transition-state theory on HSE06-D3(BJ)//r²SCAN+rVV10 gives the reaction O-H* + TaCl5 → O-TaCl4* + HCl at a full inhibitor layer of (dimethylamino)trimethylsilane (bound by SiMe3(NMe2) + H* → SiC3H9* + C2H7N; 2.8 per nm²), less one molecule per cell, on a-SiO2 (4.1 OH/nm²) (A = 1.45 nm², P = 10 Pa) (remark: not checked against measurements; one patch of a glass that a learned potential made; the slab has a lower form; with estimated vibrations) a common logarithm of the net per-site reaction rate in s⁻¹ at 250 °C, competition from other reactions ignored of 0.2, a common logarithm of the net per-site reaction rate in s⁻¹ at 400 °C, competition from other reactions ignored of 0.0 and a common logarithm of the net per-site reaction rate in s⁻¹ at 550 °C, competition from other reactions ignored of -0.1.
transition-state theory on rev-vdW-DF2//r²SCAN+rVV10 gives the reaction MoO2Br2 → MoO2Br2* (in which the surface's Si-N bond parts) at a full inhibitor layer of acetylacetone (enol) (bound by Hacac + NH2* → C5H7O2* + NH3; 3.4 per nm²), less one molecule per cell, on amorphous Si3N4 with 4.3 NH2 and 4.3 NH per nm² (1.16 nm² cell, gas at 10 Pa) (remark: not checked against measurements; an unconfirmed saddle; its edge-sharing tetrahedra may be unusually reactive; one patch of a glass that a learned potential made; the slab has a lower form; with estimated vibrations) a common logarithm of the net per-site reaction rate in s⁻¹ at 250 °C, competition from other reactions ignored of -11.7, a common logarithm of the net per-site reaction rate in s⁻¹ at 400 °C, competition from other reactions ignored of -9.2 and a common logarithm of the net per-site reaction rate in s⁻¹ at 550 °C, competition from other reactions ignored of -8.6.